Relaxed structures from a DFT study of a neutral Ge atom on Si's site in clean Si(001)-2×1, with its top layer of Sb

They can include metastable forms and reference structures, such as a clean host or a free molecule. Learned potentials proposed many of the starting structures, and made any amorphous part.

A slab (GeH32Sb16Si207), relaxed in r2SCAN+rVV10 with the first 64 atoms held:
256
Lattice="15.3748 0 0 0 15.3748 0 0 0 32.5" pbc="T T F"
H 1.133 1.922 6
H 2.711 1.922 6
H 4.977 1.922 6
H 6.554 1.922 6
H 8.82 1.922 6
H 10.398 1.922 6
H 12.664 1.922 6
H 14.242 1.922 6
H 1.133 5.766 6
H 2.711 5.766 6
H 4.977 5.766 6
H 6.554 5.766 6
H 8.82 5.766 6
H 10.398 5.766 6
H 12.664 5.766 6
H 14.242 5.766 6
H 1.133 9.609 6
H 2.711 9.609 6
H 4.977 9.609 6
H 6.554 9.609 6
H 8.82 9.609 6
H 10.398 9.609 6
H 12.664 9.609 6
H 14.242 9.609 6
H 1.133 13.453 6
H 2.711 13.453 6
H 4.977 13.453 6
H 6.554 13.453 6
H 8.82 13.453 6
H 10.398 13.453 6
H 12.664 13.453 6
H 14.242 13.453 6
Si 0 1.922 6.968
Si 3.844 1.922 6.968
Si 7.687 1.922 6.968
Si 11.531 1.922 6.968
Si 0 5.766 6.968
Si 3.844 5.766 6.968
Si 7.687 5.766 6.968
Si 11.531 5.766 6.968
Si 0 9.609 6.968
Si 3.844 9.609 6.968
Si 7.687 9.609 6.968
Si 11.531 9.609 6.968
Si 0 13.453 6.968
Si 3.844 13.453 6.968
Si 7.687 13.453 6.968
Si 11.531 13.453 6.968
Si 0 0 8.327
Si 3.844 0 8.327
Si 7.687 0 8.327
Si 11.531 0 8.327
Si 0 3.844 8.327
Si 3.844 3.844 8.327
Si 7.687 3.844 8.327
Si 11.531 3.844 8.327
Si 0 7.687 8.327
Si 3.844 7.687 8.327
Si 7.687 7.687 8.327
Si 11.531 7.687 8.327
Si 0 11.531 8.327
Si 3.844 11.531 8.327
Si 7.687 11.531 8.327
Si 11.531 11.531 8.327
Si 1.922 0 9.681
Si 5.766 0 9.687
Si 9.609 0 9.681
Si 13.453 0 9.687
Si 1.922 3.844 9.681
Si 5.766 3.844 9.687
Si 9.609 3.844 9.681
Si 13.453 3.844 9.687
Si 1.922 7.687 9.681
Si 5.766 7.687 9.687
Si 9.609 7.687 9.681
Si 13.453 7.687 9.687
Si 1.922 11.531 9.681
Si 5.766 11.531 9.687
Si 9.609 11.531 9.681
Si 13.453 11.531 9.687
Si 1.922 1.922 11.037
Si 5.766 1.922 11.048
Si 9.609 1.922 11.037
Si 13.453 1.922 11.048
Si 1.922 5.766 11.037
Si 5.766 5.766 11.048
Si 9.609 5.766 11.037
Si 13.453 5.766 11.048
Si 1.922 9.609 11.037
Si 5.766 9.609 11.048
Si 9.609 9.609 11.037
Si 13.453 9.609 11.048
Si 1.922 13.453 11.037
Si 5.766 13.453 11.048
Si 9.609 13.453 11.037
Si 13.452 13.453 11.048
Si 0.006 1.922 12.401
Si 3.838 1.922 12.401
Si 7.694 1.922 12.402
Si 11.525 1.922 12.401
Si 0.006 5.765 12.401
Si 3.838 5.766 12.401
Si 7.694 5.766 12.401
Si 11.525 5.766 12.401
Si 0.006 9.609 12.401
Si 3.838 9.609 12.402
Si 7.694 9.609 12.402
Si 11.525 9.609 12.402
Si 0.006 13.453 12.4
Si 3.838 13.453 12.401
Si 7.694 13.453 12.401
Si 11.524 13.453 12.401
Si 0.01 -0.001 13.76
Si 3.835 0 13.761
Si 7.697 0 13.761
Si 11.521 0 13.761
Si 0.01 3.844 13.76
Si 3.834 3.844 13.76
Si 7.697 3.844 13.761
Si 11.521 3.844 13.76
Si 0.01 7.687 13.76
Si 3.834 7.687 13.761
Si 7.697 7.687 13.761
Si 11.521 7.687 13.761
Si 0.01 11.532 13.76
Si 3.835 11.531 13.761
Si 7.697 11.531 13.761
Si 11.521 11.531 13.761
Si 1.922 -0.001 15.139
Si 5.766 0 15.1
Si 9.609 0 15.141
Si 13.453 -0.001 15.098
Si 1.922 3.844 15.139
Si 5.766 3.844 15.1
Si 9.609 3.844 15.14
Si 13.453 3.844 15.099
Si 1.922 7.687 15.14
Si 5.766 7.687 15.1
Si 9.609 7.687 15.14
Si 13.453 7.687 15.099
Si 1.922 11.532 15.139
Si 5.766 11.531 15.1
Si 9.609 11.531 15.141
Si 13.453 11.532 15.098
Si 13.453 1.921 16.448
Si 13.453 5.766 16.45
Si 13.453 9.61 16.448
Si 1.921 1.921 16.506
Si 5.766 1.922 16.451
Si 9.609 1.922 16.508
Si 1.922 5.766 16.507
Si 5.766 5.766 16.451
Si 9.609 5.766 16.508
Si 1.921 9.61 16.506
Si 5.766 9.609 16.451
Si 9.608 9.609 16.508
Si 1.924 13.453 16.508
Si 5.766 13.453 16.451
Si 9.609 13.453 16.508
Si 13.453 13.453 16.45
Si 3.873 1.92 17.835
Si 7.657 1.923 17.84
Si 11.562 1.921 17.836
Si 15.344 1.921 17.836
Si 3.874 5.766 17.838
Si 7.657 5.766 17.839
Si 11.562 5.766 17.838
Si 15.344 5.766 17.837
Si 3.873 9.611 17.835
Si 7.657 9.608 17.84
Si 11.562 9.61 17.836
Si 15.344 9.61 17.836
Si 3.876 13.453 17.84
Si 7.657 13.453 17.84
Si 11.561 13.453 17.838
Si 15.345 13.453 17.837
Si 3.889 0.001 19.198
Si 7.645 0.001 19.198
Si 11.575 0.001 19.197
Si 15.333 0 19.195
Si 3.883 3.841 19.193
Si 7.644 3.845 19.2
Si 11.574 3.842 19.195
Si 15.33 3.843 19.195
Si 3.884 7.691 19.193
Si 7.644 7.686 19.2
Si 11.575 7.689 19.195
Si 15.331 7.688 19.195
Si 3.888 11.53 19.198
Si 7.645 11.53 19.198
Si 11.574 11.531 19.197
Si 15.333 11.531 19.195
Si 1.923 0 20.467
Si 9.61 0.002 20.469
Si 1.92 3.842 20.466
Si 9.611 3.841 20.468
Si 1.92 7.689 20.466
Si 9.612 7.689 20.468
Si 1.922 11.531 20.467
Si 9.61 11.529 20.469
Si 5.768 0.002 20.644
Si 13.455 -0.001 20.639
Si 5.76 3.839 20.639
Si 13.452 3.843 20.641
Si 5.76 7.692 20.638
Si 13.453 7.688 20.641
Si 5.767 11.529 20.644
Si 13.454 11.532 20.639
Si 1.923 1.922 21.793
Si 9.611 1.922 21.799
Si 1.911 5.765 21.79
Si 9.632 5.765 21.787
Si 1.923 9.61 21.793
Si 9.611 9.609 21.799
Si 1.923 13.453 21.793
Si 9.611 13.453 21.792
Si 5.769 1.923 22.042
Si 13.456 1.92 22.033
Si 5.726 5.766 22.018
Si 13.453 5.765 22.035
Si 5.769 9.608 22.042
Si 13.455 9.611 22.033
Si 5.767 13.453 22.036
Si 13.454 13.453 22.034
Si 0.114 1.921 23.254
Si 3.731 1.921 23.256
Si 7.806 1.921 23.265
Si 11.424 1.92 23.255
Si 0.108 5.765 23.255
Si 3.712 5.766 23.255
Ge 7.784 5.766 23.266
Si 11.425 5.765 23.261
Si 0.114 9.61 23.254
Si 3.73 9.609 23.256
Si 7.806 9.61 23.265
Si 11.424 9.61 23.255
Si 0.114 13.453 23.255
Si 3.731 13.453 23.255
Si 7.803 13.453 23.253
Si 11.42 13.453 23.253
Sb 0.447 0 24.938
Sb 3.395 0 24.939
Sb 0.443 3.843 24.938
Sb 3.391 3.843 24.938
Sb 11.104 3.839 24.942
Sb 0.442 7.688 24.938
Sb 3.389 7.688 24.939
Sb 11.104 7.692 24.942
Sb 0.449 11.531 24.939
Sb 3.397 11.531 24.938
Sb 8.14 11.538 24.939
Sb 11.087 11.533 24.938
Sb 8.138 15.369 24.939
Sb 11.086 15.373 24.938
Sb 8.158 3.813 24.975
Sb 8.159 7.719 24.976
